{"formula": "ordered Sn0.125Si0.875", "sg": "P21/m, #11", "case": "Ga substitutional on Sn, 1 in 8", "xc": "mBEEF", "electronic DOS in a window of about ±0.4 eV centered on the Fermi energy [states/eV per atom]": 0.107}
{"formula": "Y5Ge6", "sg": "Cmmm", "case": "Sb substituting for Ge (9-fold site), 1 in 18", "xc": "r²SCAN", "electronic DOS in a window of about ±0.4 eV centered on the Fermi energy [states/eV per atom]": 0.412}
{"formula": "AlNbCN", "sg": "P3m1, #156", "case": "neutral N antisite on the Al site (next to 4 C), 36-atom cell", "xc": "HSE06", "electronic DOS in a window of about ±0.4 eV centered on the Fermi energy [states/eV per atom]": 0.133}
{"formula": "Mg2PtGaO6", "sg": "R3, #146", "case": "neutral Ga antisite on the Pt site, 40-atom cell", "xc": "r²SCAN", "remark": "doubtful: the average over energy may be far from the value at the Fermi level itself, and can even change the other way", "electronic DOS in a window of about ±0.4 eV centered on the Fermi energy [states/eV per atom]": 0.449}
{"formula": "Hf6CoZn2", "sg": "P-62m", "case": "Nb substituting for Hf (13-fold site), 16.7% Nb", "xc": "MN15-L", "electronic DOS in a window of about ±0.4 eV centered on the Fermi energy [states/eV per atom]": 1.062}
{"formula": "Fe5Ni3", "sg": "R3m, #160", "case": "Mo substitutional on Fe (site 2 of 5), 5% Mo", "xc": "r²SCAN", "remark": "doubtful", "electronic DOS in a window of about ±0.4 eV centered on the Fermi energy [states/eV per atom]": 0.870, "spin polarisation near the Fermi level [%]": -59.86, "total spin magnetic moment of the cell [Bohr magnetons]": 59.8, "highest spin magnetic moment among all atomic sites [Bohr magnetons]": 2.957}
{"formula": "NbTeS", "sg": "Cm, #8", "xc": "SCAN+rVV10", "electronic DOS in a window of about ±0.4 eV centered on the Fermi energy [states/eV per atom]": 0.817}
{"formula": "HfZr4Co5", "sg": "P4/mmm", "case": "Ti substituting for Zr (site 1 of 2), 1 in 16", "xc": "r²SCAN", "electronic DOS in a window of about ±0.4 eV centered on the Fermi energy [states/eV per atom]": 0.570, "spin polarisation near the Fermi level [%]": 59.12}
{"formula": "Sc3S4", "sg": "Cmmm, #65", "case": "Hf substitutional on Sc (site 2 of 2), 1 in 12", "xc": "r²SCAN", "electronic DOS in a window of about ±0.4 eV centered on the Fermi energy [states/eV per atom]": 0.311}
{"formula": "BaLa5Sb6", "sg": "C2/m", "case": "Zr substituting for La (site 3 of 3), 1 in 15", "xc": "HSE06", "electronic DOS in a window of about ±0.4 eV centered on the Fermi energy [states/eV per atom]": 0.299}
{"formula": "Hf3Ti2C2N3", "sg": "R-3m, #166", "case": "neutral Ti antisite on the Hf site (next to 6 C), 40-atom cell", "xc": "MVS", "electronic DOS in a window of about ±0.4 eV centered on the Fermi energy [states/eV per atom]": 0.287}
{"formula": "Y2MnGa8", "sg": "Cmmm", "xc": "PBEsol", "electronic DOS in a window of about ±0.4 eV centered on the Fermi energy [states/eV per atom]": 0.475, "spin polarisation near the Fermi level [%]": -30.94, "highest spin magnetic moment among all atomic sites [Bohr magnetons]": 1.740}
{"formula": "CoAlGe", "sg": "P4/nmm, #129", "case": "Pb substitutional on Ge, 1 in 8", "xc": "r²SCAN+rVV10", "electronic DOS in a window of about ±0.4 eV centered on the Fermi energy [states/eV per atom]": 0.361, "spin polarisation near the Fermi level [%]": 15.50, "total spin magnetic moment of the cell [Bohr magnetons]": 4.665, "highest spin magnetic moment among all atomic sites [Bohr magnetons]": 0.701}
{"formula": "LaPd4Se2", "sg": "P42/mnm, #136", "case": "Ba substitutional on La, 1 in 4", "xc": "HSE06", "electronic DOS in a window of about ±0.4 eV centered on the Fermi energy [states/eV per atom]": 0.389}
{"formula": "Y6Sb5Se", "sg": "C2/m, #12", "xc": "r²SCAN+SOC", "electronic DOS in a window of about ±0.4 eV centered on the Fermi energy [states/eV per atom]": 0.197}
{"formula": "ordered Zr0.75Ti0.25N", "sg": "I4/mmm, #139", "case": "Hf substitutional on Zr (site 1 of 2), 16.7% Hf", "xc": "optB86b-vdW", "electronic DOS in a window of about ±0.4 eV centered on the Fermi energy [states/eV per atom]": 0.390}
{"formula": "TaFe4Al3", "sg": "P4/mmm, #123", "case": "neutral Al vacancy (next to 5 Al, 8 Fe and 1 Ta), 32-atom cell", "xc": "PBEsol", "remark": "doubtful: the cells may be in different spin or electronic states, so their differences needn't come from the stated change", "electronic DOS in a window of about ±0.4 eV centered on the Fermi energy [states/eV per atom]": 0.791, "spin polarisation near the Fermi level [%]": 2.02, "total spin magnetic moment of the cell [Bohr magnetons]": 4.864}
{"formula": "Nb2Sn", "sg": "I4/mmm", "xc": "OFR2", "electronic DOS in a window of about ±0.4 eV centered on the Fermi energy [states/eV per atom]": 0.534}
{"formula": "La2ScZn", "sg": "P4mm, #99", "xc": "HSE06", "electronic DOS in a window of about ±0.4 eV centered on the Fermi energy [states/eV per atom]": 0.952}
{"formula": "Hf2Cr3Al", "sg": "R-3m", "case": "Zn substituting for Al, 1 in 4", "xc": "HSE06", "electronic DOS in a window of about ±0.4 eV centered on the Fermi energy [states/eV per atom]": 0.733}
{"formula": "HfTa4Nb2C7", "sg": "C2/m", "case": "neutral N interstitial, 28-atom cell", "xc": "PBEsol", "electronic DOS in a window of about ±0.4 eV centered on the Fermi energy [states/eV per atom]": 0.292}
{"formula": "Ta6Nb", "sg": "R-3", "case": "neutral Ta-on-Nb antisite, 35-atom cell", "xc": "PBEsol", "electronic DOS in a window of about ±0.4 eV centered on the Fermi energy [states/eV per atom]": 1.346}
{"formula": "Mn4Fe2Pd2Co3Ni", "sg": "I4mm", "xc": "r²SCAN+rVV10", "electronic DOS in a window of about ±0.4 eV centered on the Fermi energy [states/eV per atom]": 0.432, "spin polarisation near the Fermi level [%]": -35.05, "highest spin magnetic moment among all atomic sites [Bohr magnetons]": 3.894}
{"formula": "Ti2S3", "sg": "P-31c, #163", "case": "neutral Ti interstitial, 40-atom cell", "xc": "HSE06", "electronic DOS in a window of about ±0.4 eV centered on the Fermi energy [states/eV per atom]": 0.481}